Simulation summary

1. BaBeAsH [P3m1]: hybrid DFT (HSE06) cell volume per atom 18.3 A^3/atom
2. Cu4Zn2SiGeS8 [C2]: hybrid DFT (HSE06) (remark: doubtful: it includes the strain energy of another functional's geometry) mixing energy relative to Cu₂ZnGeS₄ and Cu₂ZnSiS₄ in the I4̄ structure 1.432 meV/atom
3. monoclinic Au [C2/m], point defect Pt_Au (site 2 of 2), 1 of 27 replaced: DFT (r2SCAN) lattice parameter a 5.016 Å, unit-cell parameter b 2.891 Å, cell parameter along the c axis 7.413 Å, ⟨d⟩ from the doped site to its 12 NNs 2.897 Å, ΔV_atom/V_atom -0.596 %
4. ZrAg4 [Immm], (001) surface, 21.8 Å film: DFT (PBEsol) DOS near E_F (about ±0.2 eV) 0.457 states/eV per atom
5. tetragonal Al₅RhTi [P4/mmm], neutral point defect V_Rh, vs. pure elements, 28 atoms/cell: hybrid DFT (HSE06) (remark: doubtful: it includes the strain energy of another functional's geometry) formation energy 3.69 eV
6. CdAg5Al10 [Cm], close pair: DFT (r2SCAN) (remark: doubtful: the cells may differ in a second way, such as a distortion that only some of them made, so their differences needn't come from the stated change) E_int of the pair (< 0 for attraction) -0.147 eV
7. NiAs-type TiSe [P6₃/mmc]: SOGGA11 DOS near E_F (about ±0.4 eV) 0.738 states/eV per atom
8. angelellite (Fe4As2O11) [P-1], Mn substituting for Fe (site 2 of 2), 1 in 8: DFT (PBEsol) (remark: not the ground state) substitutional energy -1.55 eV
9. 6H-RuBaO₃ [P6₃/mmc], point defect Ti_Ru (site 2 of 2), 1 of 6 replaced: DFT (r2SCAN) (remark: doubtful: the cells may be in different spin or electronic states, so their differences needn't come from the stated change) substitutional energy -7.95 eV
10. Zr3IrGa5 [P-62m], (10-10) surface, 17.2 Å film: BEEF-vdW work function 3.76 eV
11. rhombohedral ordered Ga₀.₅Al₀.₅Sb [R3m], neutral point defect V_Al (site 2 of 2), vs. pure elements, 32 atoms/cell: DFT (r2SCAN) (remark: doubtful) formation energy 2.68 eV
12. YInSe3 [P21/m], (100) surface, 13.9 Å film: rSCAN calculated smallest valence-to-conduction band gap at the same k-point 2.047 eV